Calculated properties

* F-terminated α-Al2O3(0001) (10.2 F/nm²), ligand transfer F* + AlCl(CH3)2 → CH3* + AlFCl(CH3), which hands CH3 to a top Al atom (originally bonded to 2 O and 2 F), A = 1.37 nm² per surface cell: r2SCAN+rVV10 (remark: this method missed its lab check on barriers; a higher saddle may lie on the way; the starting site has a lower form) activation barrier (from the adsorbed state) 0.72 eV, transition-state energy (relative to the separated reactants) -0.94 eV, reverse barrier (from the adsorbed products) 0.53 eV, overall barrier (largest rise from any state to a later one, desorption included) 1.38 eV
* H-terminated Ge(110) (one H per surface Ge atom), etch step (*Ge)(*GeH)2GeH + HF(g) → (*Ge)(*GeH)2GeF + H2(g) (HF replacing H), 1.36 nm² slab model: RPBE//r2SCAN+rVV10 (remark: r2SCAN+rVV10 missed its lab check on barriers) activation barrier (from the adsorbed state) 1.52 eV, transition-state energy (relative to the separated reactants) 1.51 eV, reverse barrier (from the adsorbed products) 1.83 eV
* 4H-SiC(0001), with one OH on each top Si atom, reaction O-H* + SiMe3(NMe2) → O-SiMe3* + HNMe2 (SiMe3(NMe2) = (dimethylamino)trimethylsilane), 0.98 nm² cell: rev-vdW-DF2//r2SCAN+rVV10 (remark: r2SCAN+rVV10 missed its lab check on barriers; a higher saddle may lie on the way; on the hexagonally stacked one of this polytype's two terraces) activation barrier (from the adsorbed state) 1.62 eV, transition-state energy (relative to the separated reactants) 1.07 eV
* β-Si3N4(0001) surface with 6.0 NH2/nm² and 6.0 NH/nm², reaction N-Zr(C5H5)(NMe2)2* + NH3 → N-Zr(C5H5)(NH2)(NMe2)* + HNMe2 (co-reactant's ligand exchange; following N-H* + ZrCp(NMe2)3 → N-Zr(C5H5)(NMe2)2* + HNMe2; the grafted Zr is bonded to one NH of the surface), lateral cell area of 1.50 nm²: rev-vdW-DF2//r2SCAN+rVV10 (remark: r2SCAN+rVV10 missed its lab check on barriers) activation barrier (from the adsorbed state) 0.71 eV, transition-state energy (relative to the separated reactants) 0.42 eV, reverse barrier (from the adsorbed products) 0.31 eV, overall barrier (largest rise from any state to a later one, desorption included) 0.71 eV
* noncrystalline SiO2 with a surface Si-CH3 concentration of 4.1 per nm², reaction RuO4 → RuO4* (with its Ru=O added across a bond of the surface's Si, which opens), slab cell with a surface area of 1.45 nm²: HSE06-D3(BJ)//r2SCAN+rVV10 (remark: r2SCAN+rVV10 missed its lab check on barriers; a lower, reacted state exists; may include the release of crowding strain; one patch of a glass that a learned potential made; the slab may have a lower form) activation barrier (from the adsorbed state) 2.15 eV
* clean Si(001)-(2×1) apart from the reaction site, reaction Br* + H* → HBr(g) (recombinative desorption) at neighbouring atoms of two dimers in one row (Si-Br and Ge-H), lateral cell area of 2.36 nm²: r2SCAN+rVV10 (remark: this method missed its lab check on barriers; a state with two lone dangling bonds may have a lower, spin-polarized form; no saddle was found) activation barrier 2.42 eV
* bare monoclinic HfO2(-111), reaction Hf(NMe2)4 → Hf(NMe2)3* + NMe2* (dissociative adsorption), 1.31 nm² cell: HSE06-D3(BJ)//r2SCAN+rVV10 (remark: r2SCAN+rVV10 missed its lab check on barriers; a higher saddle may lie on the way; other bonds change too; the saddle covers only a later part of the step) activation barrier (from the adsorbed state) 1.15 eV, transition-state energy (relative to the separated reactants) -2.90 eV, reverse barrier 0.38 eV
* hydroxylated (0001) surface of wurtzite-type ZnO, bearing 5.6 bridging OH groups per square nanometre, reaction O-H* + Sn(NMe2)4 → O-Sn(NMe2)3* + HNMe2 (first ligand exchange), lateral cell area of 1.08 nm²: HSE06-D3(BJ)//r2SCAN+rVV10 (remark: r2SCAN+rVV10 missed its lab check on barriers; the polar slab has an unscreened field) activation barrier (from the adsorbed state) 0.26 eV, transition-state energy (relative to the separated reactants) -2.12 eV, reverse barrier (from the adsorbed products) 0.52 eV, overall barrier (largest rise from any state to a later one, desorption included) 0.74 eV
* Mo(110)-(2×1)-O (0.5 ML, threefold hollow sites), reaction aniline → C6H6N* + H* (by C-H scission, with the H going to the surface's O), slab cell with a surface area of 1.12 nm²: r2SCAN+rVV10 (remark: this method missed its lab check on barriers) activation barrier (from the adsorbed state) 1.15 eV, transition-state energy (relative to the separated reactants) -0.23 eV
* porous low-k organosilicate glass (SiCOH) with two methyl groups per three Si atoms (simulated as Si27C18O45H54), reaction Si-O + HCl → Si-Cl + H-O of one molecule with one Si-O bond, via the lowest-energy TS located among the bonds studied: r2SCAN on r2SCAN+rVV10 geometries (remark: barely checked against measurements; the glass is a bond-switching model; probably about 0.2 eV too low, to judge by coupled cluster on molecules; a higher saddle may lie on the way) activation barrier (from the molecule's lowest state beside the bond) 1.31 eV
* Cu2O(100) with 5.6 bridging OH/nm² (model of native copper oxide), reaction O-H* + hexyne → O-(hexyne·H)* (hexyne = 3-hexyne), slab cell with a surface area of 1.43 nm²: rev-vdW-DF2//r2SCAN+rVV10 (remark: r2SCAN+rVV10 missed its lab check on barriers; a lower path may exist) activation barrier (from the adsorbed state) 1.33 eV, transition-state energy (relative to the separated reactants) 0.69 eV
* otherwise H-passivated Si(001)-2×1 surface with rebonded SB steps, reaction SiH2Cl2(g) → SiHCl2* + H* (dissociative adsorption) at the two atoms of the upper terrace's last dimer (bare Si and bare Si), lateral cell area of 4.73 nm²: HSE06-D3(BJ)//r2SCAN+rVV10 with a ωB97M-V cluster correction (remark: r2SCAN+rVV10 missed its lab check on barriers) activation barrier (from the adsorbed state) 0.24 eV, transition-state energy (relative to the separated reactants) -0.17 eV, reverse barrier 2.32 eV, overall barrier (largest rise from any state to a later one) 0.24 eV